Computed values

amorphous In-Ga oxide (In:Ga = 1:1), O atom (neighbours Ga at 1.87 Å (which has 5 O), In at 2.09 Å (5 O), In at 2.12 Å (5 O); 2.28 Å from the defect) at an O vacancy (charge +2; the missing O was bonded to 2 In and 2 Ga; nearest metals Ga at 2.0 Å, Ga at 2.1 Å, In at 2.4 Å, In at 2.5 Å and Ga at 3.2 Å), 1 eV broadening, energy scale calibrated to ZnO's measured peak | r2SCAN with a full core hole (remark: such values missed their lab check; a learned potential made the glass) | photon energy at which the O K-edge absorption cross section first reaches 0.25 Mb: 531.74 eV | center of gravity of the O K-edge absorption from 528 to 548 eV: 538.28 eV | photon energy of the 1st of 2 absorption maxima at the oxygen K edge: 533.7 eV | photon energy of O K-edge absorption peak 2 of 2: 539.7 eV